Computed values

hybrid DFT (HSE06) run on interstitial Cl near the interface of amorphous HfO2 on amorphous In3GaZn2O8, 0.3 Å into the amorphous In3GaZn2O8 from interface 2, bonded to 1 O + 1 Zn at charge +1, bonded to 2 Hf + 1 Zn at charge -1 (remark: one site in one model; a metastable level; the glass itself may hold the carrier; includes a wider rearrangement of the stack; the defect moves or rebonds away from this site; not converged with the cell's size; this method missed its lab check) finished: (0/-1) charge transition level above the VBM of amorphous In₃GaZn₂O₈ = 0.85 eV, separation between the amorphous In₃GaZn₂O₈ conduction-band edge and the 0/-1 trap level, EC − Et = 1.42 eV, (0/-1) charge transition level above the VBM of amorphous HfO₂ = 0.82 eV, separation between the amorphous HfO₂ conduction-band edge and the 0/-1 trap level, EC − Et = 4.73 eV
HISS run on interstitial O atom in the vicinity of the a-Al₂O₃/a-In₃GaZn₂O₈ interface, 6.2 Å into the amorphous In₃GaZn₂O₈ layer from interface #2, charge-+2 geometry bonded to 1 In + 2 O, charge--2 geometry bonded to 2 In + 1 Zn (remark: one site in one model; not converged with the cell's size; the same calculation in HSE06 missed its lab check) finished: (+2/0) charge transition level above the VBM of amorphous In₃GaZn₂O₈ = 1.52 eV